DFT-LDA gives Hf3NbO8 (Pmm2, No. 25) (remark: doubtful: it includes the strain energy of another functional's geometry) a formation energy from the elements of -3.55 eV atom⁻¹.